Within MACE-MPA-0 (machine-learned potential), orthorhombic SnHfSrCaO6 in Pmmm, #47 is found to have an enthalpy of formation of -2.88 eV per atom. orthorhombic AlGa6Sb7 in Imm2, #44 was studied in PBEsol, where its enthalpy of formation equals -0.12 eV per atom. Within PBE+U, hexagonal CrInBaO4 in P-6, #174 is found to have an enthalpy of formation of -2.34 eV per atom. CaBiS2F in P4/nmm was studied in r2SCAN (remark: doubtful: it includes the strain energy of another functional's geometry), where its enthalpy of formation equals -1.96 eV per atom. Within PBEsol, Hf2SnSiO8 in I-4m2 is found to have an enthalpy of formation of -2.78 eV per atom. orthorhombic Co2RuSi6 in Immm, #71 was studied in PET-OMat-S (machine-learned potential), where its enthalpy of formation equals -0.37 eV per atom. Within PBE, cubic Ni2Ta3Si in Fd-3m, #227 is found to have an enthalpy of formation of -0.41 eV per atom. orthorhombic HfSnSi2S8 in Pmmm, #47 was studied in PBE, where its enthalpy of formation equals -0.48 eV per atom. Within PBEsol, rhombohedral Cd6S4TeSe in R3, #146 is found to have an enthalpy of formation of -0.57 eV per atom. Within SevenNet-0 (machine-learned potential), hexagonal NiCo4Y in P-6m2, #187 is found to have an enthalpy of formation of -0.17 eV per atom. Within PBE, In2GaAlP4 in Pmm2 is found to have an enthalpy of formation of -0.36 eV per atom. half-Heusler TbNiSb in F-43m was studied in PBEsol (remark: doubtful), where its enthalpy of formation equals -0.90 eV per atom. Within SCAN, tetragonal Ta5As4 in I4/m, #87 (remark: doubtful: it includes the strain energy of another functional's geometry) is found to have an enthalpy of formation of -0.53 eV per atom. Within r2SCAN, an ultrathin sheet of TiHfSe3Te (remark: doubtful: it includes the strain energy of another functional's geometry) is found to have an enthalpy of formation of -1.25 eV per atom. Within LAK, Si3GeSn2 in Cm is found to have an enthalpy of formation of 0.16 eV per atom. orthorhombic SnSi2CGe2 in Imm2, #44 was studied in PBEsol, where its enthalpy of formation equals 0.36 eV per atom. Within r2SCAN, tetragonal In2SbAs in P-4m2, #115 (P-4m2 ordering, 22% unlike pairs) (remark: doubtful: it includes the strain energy of another functional's geometry) is found to have an enthalpy of formation of -0.29 eV per atom. Within PBEsol, tetragonal GeBiSbTe4 in I-4m2, #119 is found to have an enthalpy of formation of -0.02 eV per atom. rhombohedral NiPt2Co in R3m, #160 was studied in AM05 (remark: doubtful: it includes the strain energy of another functional's geometry), where its enthalpy of formation equals 0.01 eV per atom. Within PBEsol, rhombohedral MoCrN2 in R-3m, #166 (remark: not the ground state; doubtful: it includes the strain energy of another functional's geometry) is found to have an enthalpy of formation of -0.50 eV per atom. Within PBE+D3(BJ), monoclinic NbTiI8 in C2, #5 is found to have an enthalpy of formation of -0.90 eV per atom. Within MACE-MPA-0 (machine-learned potential), tetragonal NbHfCaSrO6 in I-4, #82 is found to have an enthalpy of formation of -3.18 eV per atom. Within SCAN, orthorhombic ZnMgHF3 in Cmcm, #63 (remark: doubtful: it includes the strain energy of another functional's geometry) is found to have an enthalpy of formation of -2.38 eV per atom. Within PBE, orthorhombic ScSbSe3 in Immm, #71 is found to have an enthalpy of formation of -0.67 eV per atom.